Calculated properties

DFT-r2SCAN predicts that monoclinic Tb₂Al₃Si₂(001) (C2/m) (a half-occupied layer of Al termination above Al and Tb) has a work function of 4.44 eV.
DFT-r2SCAN gives the (101) surface of Fe5SiB2 (I4/mcm) (ending in Fe over B) a work function of 4.26 eV.
DFT-r2SCAN predicts that the (0001) surface of GaAl2C (P63/mmc) (ending in Al over C) has a work function of 4.64 eV.
DFT-r2SCAN gives the (111) surface of Co2FeAl (Fm-3m) (ending in half a plane of Fe over Co) a work function of 4.02 eV.
DFT-r2SCAN gives the (001) surface plane of kravtsovite (PdAg₂S) (Ag₂S termination above Pd) a work function of 4.89 eV.
DFT-r2SCAN predicts that the (110) surface of Li2PtSb (F-43m) (ending in Li2PtSb over Li2PtSb) has a work function of 4.09 eV.
DFT-r2SCAN gives L21 CuAuZn₂(111) (Zn termination above Au) a work function of 4.41 eV.
DFT-r2SCAN predicts that hexagonal Ta₄GaC₃(10-11) (P6₃/mmc) (Ta termination above C (out of TaC), Ga (out of TaGa), Ta (out of TaGa), Ta, Ta, C, C, TaC, TaGa, C, Ta (out of TaGa) and Ta) has a work function of 3.70 eV.
DFT-r2SCAN predicts that hexagonal Co₂Ta₉S₆(10-10) (P-62m) (Ta termination above Ta and S) has a work function of 3.37 eV.
DFT-r2SCAN predicts that hexagonal Lu₆FeSb₂(0001) (P-62m) (Lu₃Sb₂ termination above Lu₃Fe) has a work function of 3.33 eV.
DFT-r2SCAN gives tetragonal YRu₄B₄(101) (I4₁/acd) (Ru termination above B) a work function of 4.26 eV.
DFT-r2SCAN predicts that cubic La₆Ni₆P₁₇(211) (I-43m) (2 La termination above Ni₂P) has a work function of 3.77 eV.
DFT-r2SCAN predicts that tetragonal Sc₄AsS₃(001) (I4/mmm) (Sc₂AsS termination above Sc₂S₂) has a work function of 3.39 eV.
DFT-r2SCAN predicts that tetragonal Rh₂FeSn(112) (I4/mmm) (Rh₂FeSn termination above Rh₂FeSn) has a work function of 4.61 eV.
DFT-r2SCAN gives orthorhombic YSc₄O(010) (Cmcm) (Y termination above Sc) a work function of 3.07 eV.
DFT-r2SCAN predicts that tetragonal Ca₄YS₅(101) (I4/mmm) (Ca termination above S, Ca, S and Y) has a work function of 2.89 eV.
DFT-r2SCAN gives tetragonal Sr₅Sn₃(112) (I4/mcm) (Sr termination above 2 Sr) a work function of 2.66 eV.
DFT-r2SCAN predicts that orthorhombic Cu₂SnO₃(132) (Imm2) (CuO termination above SnO₂) has a work function of 5.17 eV.
DFT-r2SCAN predicts that the (10-11) surface of Au5Sn (R32) (ending in half a plane of Sn over Au) has a work function of 4.81 eV.
DFT-r2SCAN gives hexagonal SnTaS₂(10-11) (P6₃/mmc) (a half-occupied layer of S termination above S and Ta) a work function of 4.46 eV.
DFT-r2SCAN predicts that monoclinic La₂Fe₂Si₂C(100) (C2/m) (FeSi termination above FeSi) has a work function of 4.53 eV.
DFT-r2SCAN gives trigonal Sc₉Ga₃O₂(10-10) (P-3m1) (ScGa termination above 2 Sc) a work function of 3.50 eV.
DFT-r2SCAN predicts that rhombohedral Zr₂VFe₃(01-12) (R-3m) (Zr termination above 2 Fe) has a work function of 3.26 eV.
DFT-r2SCAN predicts that cubic CoS₂(110) (Pa-3) (S termination above Co₂S₂) has a work function of 5.44 eV.
DFT-r2SCAN gives the (001) surface of Fe7Co (C2/m) (ending in Fe over Fe, Fe and Co) a work function of 3.94 eV.
DFT-r2SCAN gives tetragonal Sc₄TiN₄(110) (I4/m) (Ti termination above ScN) a work function of 2.81 eV.
DFT-r2SCAN predicts that tetragonal SrRh₂Ge₂(101) (I4/mmm) (Ge termination above Rh) has a work function of 4.41 eV.
DFT-r2SCAN gives hexagonal Tb₅Si₃B(0001) (P6₃/mcm) (Tb₃Si₃ termination above Tb₂B) a work function of 3.67 eV.
DFT-r2SCAN predicts that the (110) surface of Sr6Pt(CN2)2N3 (P21212) (ending in 2 Sr over N, C, Sr, N, 2 N, N, Sr, C, N, 2 Sr, Sr, N, Sr, N and N) has a work function of 2.46 eV.
DFT-r2SCAN predicts that hexagonal BaIr₂In₉(0001) (P6/mmm) (6 In termination above BaIr₂In₃) has a work function of 4.33 eV.
DFT-r2SCAN gives the (101) surface of HfTi2Pt4Sb4 (I-42m) (ending in Sb over Pt) a work function of 4.64 eV.
DFT-r2SCAN predicts that the (100) surface of GdMg2 (Fd-3m) (ending in 2 Mg over Gd) has a work function of 3.54 eV.